DFT results

Formula & System & Functional & Average electron effective mass [m_e] \\
\hline
matlockite-type CaFCl & +1.5% biaxial strain in the (001) plane & optB88-vdW & 0.82 \\